Computed values

Calculations on one H2O molecule in Y2Si2O7 (amorphous) (at one cell's bottleneck, in a ring of 4 Y, 3 Si and 7 O atoms, centred 1.3 Å from the nearest atom of the undisturbed glass, closest contact H to O 1.39 Å) with rev-vdW-DF2 on r2SCAN+rVV10 geometries (remark: not checked against measurements; a learned potential made the glass; bonds of the glass change; for the intact gas, which may also react with the glass; one of the path's saddles is unconfirmed, so the barrier may be too low; a lower path may be missing; the top is approximate, as no saddle converged) yield a percolation barrier for permeation through the glass, measured from the free gas of 1.02 eV and a migration energy Em (deepest site to the peak of the lowest-barrier path across the glass) of 2.08 eV.
With r2SCAN+rVV10, we obtain for one Kr atom in Nb2O5 (amorphous) (at one cell's bottleneck, in a ring of 6 Nb and 6 O atoms, centred 1.84 Å from the nearest atom of the undisturbed glass, closest contact Kr to O 2.70 Å) (remark: not checked against measurements; a learned potential made the glass) a percolation barrier for permeation through the glass, measured from the free gas of 2.44 eV, a migration energy Em (deepest site to the peak of the lowest-barrier path across the glass) of 2.14 eV and a zero-point contribution to the permeation barrier of 0.02 eV.
Calculations on one Ar atom in amorphous InGaZnO4 with rev-vdW-DF2 on r2SCAN+rVV10 geometries (remark: not checked against measurements; a learned potential made the glass; in some cells the gas only turns or shifts at the saddle, or the barrier is only a lower bound for its path, or a lower path may be missing, or the top is approximate, as no saddle converged, or one of the path's saddles is unconfirmed, so the barrier may be too low) yield an activation energy for permeation, from the gas phase to the top of the easiest path through the glass (median of 5 cells) of 4.26 eV and a median diffusion activation energy ED (5 cells, maximum along the most favourable pathway through the glass, measured from the most stable site) of 2.59 eV.
With rev-vdW-DF2 on r2SCAN+rVV10 geometries, we obtain for one H2O molecule in GeSe2 (amorphous) (closest guest–host pair H···Se at 2.30 Å, in one cell's bottleneck centred 1.84 Å from the nearest atom of the glass without the guest) (remark: not checked against measurements; a learned potential made the glass; a lower path may be missing) a percolation barrier for permeation through the glass, measured from the free gas of 0.03 eV and a migration energy Em (deepest site to the peak of the lowest-barrier path across the glass) of 0.53 eV.
Calculations on one triplet O2 molecule in Na2Si2O5 (amorphous) (at one cell's bottleneck, in a ring of 2 Na, 5 Si and 7 O atoms, centred 2.02 Å from the nearest atom of the undisturbed glass, closest contact O to O 2.37 Å) with r2SCAN on r2SCAN+rVV10 geometries (remark: not checked against measurements; a learned potential made the glass; bonds of the glass change; the search can miss sites where the gas takes an electron or reacts; a lower path may be missing) yield a percolation barrier for permeation through the glass, measured from the free gas of 1.81 eV and a migration energy Em (deepest site to the peak of the lowest-barrier path across the glass) of 1.81 eV.
With r2SCAN+rVV10, we obtain for one triplet O2 molecule in MgSiO3 (amorphous) (at one cell's bottleneck, in a ring of 4 Mg, 2 Si and 6 O atoms, centred 1.98 Å from the nearest atom of the undisturbed glass, closest contact O to Mg 2.11 Å) (remark: not checked against measurements; a learned potential made the glass; bonds of the glass change; the search can miss sites where the gas takes an electron or reacts; counted from a lower form of the glass; the gas is partly an ion, which semilocal DFT favours) a percolation barrier for permeation through the glass, measured from the free gas of 2.04 eV, a migration energy Em (deepest site to the peak of the lowest-barrier path across the glass) of 2.35 eV and a zero-point contribution to the permeation barrier of 0.06 eV.
Calculations on one Xe atom in a-Si:H with 10 at.% H (H12Si108 model) (closest guest–host pair Xe···Si at 2.67 Å, in one cell's bottleneck centred 1.38 Å from the nearest atom of the glass without the guest) with PBE0-D3(BJ) on r2SCAN+rVV10 geometries (remark: not checked against measurements; a learned potential made the glass; bonds of the glass change; what the saddle joins is unconfirmed; the barrier is only a lower bound for its path; another electronic state may be lower; a lower path may be missing) yield a percolation barrier for permeation through the glass, measured from the free gas of 5.89 eV and a migration energy Em (deepest site to the peak of the lowest-barrier path across the glass) of 5.73 eV.
With r2SCAN+rVV10, we obtain for one N2 molecule in amorphous Si30B8O72 (borosilicate glass, 4 B : 15 Si) (at one cell's bottleneck, in a ring of 9 Si, 1 B and 10 O atoms, centred 1.98 Å from the nearest atom of the undisturbed glass, closest contact N to B 2.50 Å) (remark: not checked against measurements; the glass is a bond-switching model) a percolation barrier for permeation through the glass, measured from the free gas of 0.65 eV, a migration energy Em (deepest site to the peak of the lowest-barrier path across the glass) of 0.97 eV and a zero-point contribution to the permeation barrier of 0.05 eV.
Calculations on one N2 molecule in Si-rich a-SiN:H with 13 at.% H (Si52N56H16 model) (at one cell's bottleneck, in a ring of 6 Si and 3 N atoms, centred 1.44 Å from the nearest atom of the undisturbed glass, closest contact N to N 2.18 Å) with r2SCAN+rVV10 (remark: not checked against measurements; the glass is a bond-switching model; for the intact gas, which may also react with the glass; the gas is partly an ion, which semilocal DFT favours) yield a percolation barrier for permeation through the glass, measured from the free gas of 4.75 eV, a migration energy Em (deepest site to the peak of the lowest-barrier path across the glass) of 4.48 eV and a zero-point contribution to the permeation barrier of 0.06 eV.
Calculations on one H2 molecule in amorphous LaAlO3 with rev-vdW-DF2 on r2SCAN+rVV10 geometries (remark: not checked against measurements; a learned potential made the glass; for the intact gas, which may also react with the glass; in some cells the gas reacts beyond the saddle, or a lower path may be missing) yield an activation energy for permeation, from the gas phase to the top of the easiest path through the glass (median of 5 cells) of 1.39 eV.
With r2SCAN on r2SCAN+rVV10 geometries, we obtain for one CO molecule in TiSi2O6 (amorphous) (at one cell's bottleneck, in a ring of 3 Ti, 4 Si and 7 O atoms, centred 2.13 Å from the nearest atom of the undisturbed glass, closest contact C to O 2.46 Å) (remark: not checked against measurements; a learned potential made the glass) a percolation barrier for permeation through the glass, measured from the free gas of 1.36 eV.